Simulation summary

formula  space group  case  theory  remark  result
TaNbWSi6  Fmm2  (100) surface, 4.6 Å film  HSE03  -  N(E) within ~0.2 eV of EF 0.545 states/eV per atom
Ti2TaAl9  C2/m  (100) surface, 20.5 Å film  PBEsol  -  N(E) within ~0.2 eV of EF 0.480 states/eV per atom
V3Mo8  C2/m  (100) surface, 14.1 Å film  HSE06  -  N(E) within ~0.2 eV of EF 0.554 states/eV per atom
ZnAg₂Mg  Fm3̄m  -  r²SCAN+SOC  -  N(E) within ~0.2 eV of EF 0.249 states/eV per atom; avg. Fermi velocity vF 14.02 10⁵ m/s
Mo₄C₃(112̄0) surface  R3m  4.5 Å thin film  HSE12  -  N(E) within ~0.2 eV of EF 0.225 states/eV per atom
AlAu₄Ti₃(100) surface  I4/mmm  11.0 Å thin film  r2SCAN  -  N(E) within ~0.2 eV of EF 0.660 states/eV per atom; spin polarisation in the vicinity of the Fermi level 21.99 %; maximum site-projected spin moment 1.084 Bohr magnetons
Fe5Pt4Pd  P4/mmm  -  LDA  -  N(E) within ~0.2 eV of EF 0.703 states/eV per atom; spin polarisation in the vicinity of the Fermi level -47.14 %; maximum site-projected spin moment 2.965 Bohr magnetons
Ni₂PdFeMn₂(110) surface  P4mm  5.8 Å thin film  r2SCAN  -  N(E) within ~0.2 eV of EF 0.529 states/eV per atom; spin polarisation in the vicinity of the Fermi level -39.90 %; maximum site-projected spin moment 4.251 Bohr magnetons
Ga₂MoNb₂  P4/mbm  -  BEEF-vdW  -  N(E) within ~0.2 eV of EF 0.376 states/eV per atom
RuV₃  Fm3̄m  -  HSE06  -  N(E) within ~0.2 eV of EF 0.480 states/eV per atom; avg. Fermi velocity vF 6.001 10⁵ m/s
InPtF₆  C2/m  nanosheet, 1-layer slab  optB88-vdW  doubtful: the average over energy may be far from the value at the Fermi level itself, and can even change the other way  N(E) within ~0.2 eV of EF 0.580 states/eV per atom
InAg₃Mg₂(112̄0) surface  P3̄m1  9.4 Å thin film  r2SCAN  doubtful  N(E) within ~0.2 eV of EF 0.405 states/eV per atom
TlSe-type GaInSe₂(100) surface  -  8.1 Å thin film  PBEsol  -  N(E) within ~0.2 eV of EF 0.173 states/eV per atom
Ni₄Ta₃(100) surface  I4/mmm  4.7 Å thin film  r²SCAN+rVV10  -  N(E) within ~0.2 eV of EF 1.101 states/eV per atom
AlInSc(112̄0) surface  P6̄m2  9.3 Å thin film  PBEsol  doubtful  N(E) within ~0.2 eV of EF 0.637 states/eV per atom
AlPtY₂(110) surface  P4/mmm  7.5 Å thin film  r²SCAN+D3(BJ)+SOC  -  N(E) within ~0.2 eV of EF 0.742 states/eV per atom
WV  -  slab model of the (001) surface, approximately 9 Å thick, {110} in cubic notation  MS-PBEl  -  N(E) within ~0.2 eV of EF 0.870 states/eV per atom
NbNiGe  I4/mmm  (001) surface, 12.9 Å film  HSE06  -  N(E) within ~0.2 eV of EF 0.487 states/eV per atom
Nb3CrAl2C2  P3m1  (11-20) surface, 7.6 Å film  LDA  -  N(E) within ~0.2 eV of EF 0.703 states/eV per atom; spin polarisation in the vicinity of the Fermi level 2.76 %; maximum site-projected spin moment 1.717 Bohr magnetons
PbAgPr  P6₃mc  -  PBEsol  not the ground state  N(E) within ~0.2 eV of EF 2.632 states/eV per atom; spin polarisation in the vicinity of the Fermi level 92.58 %; maximum site-projected spin moment 2.118 Bohr magnetons
Ag₂PtY  I4/mmm  -  HSE06  -  N(E) within ~0.2 eV of EF 0.269 states/eV per atom; avg. Fermi velocity vF 7.300 10⁵ m/s
C49 TiSi₂(110) surface  -  6.8 Å thin film  HSE12s  doubtful  N(E) within ~0.2 eV of EF 0.361 states/eV per atom
ZnAg₂La  -  slab model of the (112̄0) surface, roughly 11 angstroms thick, using the ordered phase's crystallographic axes  r2SCAN  -  N(E) within ~0.2 eV of EF 0.783 states/eV per atom
SnCa₄P(101) surface  P4/mmm  8.2 Å thin film  r²SCAN+SOC  -  N(E) within ~0.2 eV of EF 0.337 states/eV per atom
MgAu8Al2  C2/m  (001) surface, 12.4 Å film  WC  -  N(E) within ~0.2 eV of EF 0.271 states/eV per atom
AgPdZrMg(110) surface  F4̄3m  4.6 Å thin film  r2SCAN  -  N(E) within ~0.2 eV of EF 0.908 states/eV per atom
ZrTiN  C2/m  (001) surface, 9.9 Å film  vdW-DF-C09  -  N(E) within ~0.2 eV of EF 0.998 states/eV per atom
GaCa₂Si(110) surface  Amm2  8.9 Å thin film  HSE06  -  N(E) within ~0.2 eV of EF 0.356 states/eV per atom
AuPd₄Sc₅  P4/mmm  -  PBEsol  -  N(E) within ~0.2 eV of EF 0.712 states/eV per atom; G_VRH 44.97 GPa; VRH-averaged elastic modulus E 120.2 GPa; stiffness matrix element C11 178.6 GPa; stiffness matrix element C12 92.02 GPa; stiffness matrix element C13 96.89 GPa
CaIn2SnBi2  Pmc21  (110) surface, 8.6 Å film  optB88-vdW  doubtful  N(E) within ~0.2 eV of EF 0.186 states/eV per atom
GaInYLa(110) surface  F4̄3m  5.3 Å thin film  r2SCAN  -  N(E) within ~0.2 eV of EF 1.052 states/eV per atom
Ni₂Ta₃(110) surface  I4/mmm  6.7 Å thin film  PBEsol  -  N(E) within ~0.2 eV of EF 1.313 states/eV per atom